With r2SCAN, we obtain for Be2FeSi (Fm-3m, no. 225) a formation energy of 0.16 eV per atom.
With r2SCAN, we obtain for Fe6YCa2As6 (I4/mmm, no. 139) a total magnetic moment per atom of 0.00 Bohr magnetons per atom.
Calculations on CrZnN2 (Pna21, no. 33) with r2SCAN yield a density ρ of 5.37 g cm⁻³, a cohesive energy Ec of 4.05 eV per atom and a density of states at the Fermi level of 0.081 per eV per atom.
Calculations on the BaCs4I6 (11-20) surface (R-3c, no. 167) with r2SCAN yield a surface energy of 0.10 J m⁻².
With HSE06, we obtain for Li4Mn3Sn2O9 (P63cm) a maximum local moment m_max of 3.93 Bohr magnetons, a magnetisation μ0M of 0.00 T and an energy by which FM order is favored over the best competing order of -200 meV per magnetic atom.
Calculations on PtS (I4/mmm) with HSE06 yield a total magnetic moment per atom of 0.00 Bohr magnetons per atom.
With r2SCAN+rVV10, we obtain for NiSO3·5H2O (P1) a shear modulus G of 16 GPa and a modulus of elasticity of 41 GPa.
Calculations on CoMgC (P2/m, no. 10) with r2SCAN yield a cell volume per atom of 14.9 Å³/atom.
With r2SCAN, we obtain for Cr3TbTe3 (P-3m1, no. 164) (remark: 4f moments left out; the magnetic order is undecided) a total magnetic moment per atom of 0.63 Bohr magnetons per atom.
Calculations on AlScNiS4 (Pnma, no. 62) with r2SCAN+rVV10 yield a maximum local moment m_max of 1.45 Bohr magnetons, a magnetisation μ0M of 0.00 T and an energy by which FM order is favored over the best competing order of -3 meV per magnetic atom.
With r2SCAN, we obtain for Ir2ScCu3O6 (P63/mcm, no. 193) a density ρ of 8.18 g cm⁻³ and a cohesive energy Ec of 5.15 eV per atom.
With r2SCAN+rVV10, we obtain for AlZrSb (P4/nmm, no. 129) a cell volume per atom of 21.9 Å³/atom.
Calculations on Ti6VFe5N2 (R-3m) with r2SCAN yield a shear modulus G of 111 GPa and a modulus of elasticity of 275 GPa.
With r2SCAN, we obtain for CaNaP (P4/nmm, no. 129) a calculated E_gap of 1.79 eV.
Calculations on GaNaH4 (Cmcm, no. 63) with r2SCAN yield a shear modulus G of 9 GPa and a modulus of elasticity of 22 GPa.
Calculations on Ni2Sb2Te5 (P-3m1, no. 164) with r2SCAN+rVV10 yield a formation energy of -0.17 eV per atom.